Simulation summary

Q: What does r2SCAN+rVV10 give for a surface Si atom (bonded to 4 N, and to O of the adsorbate; 1.7 Å below the adsorbate-free surface's top heavy atom) beside intact adsorbed butanal on amorphous Si3N4 surface with 4.3 NH2 and 4.3 NH groups per nm² (coverage 0.86 per nm²) (remark: one small patch, and a learned potential made the glass; the surface is metastable, as it has a lower form; at best metastable, as a reacted form is lower)?
A: The minimum Si–N bond length is 1.75 Å, the longest Si-N bond distance is 1.92 Å and the Si–O(ads) bond length is 1.76 Å.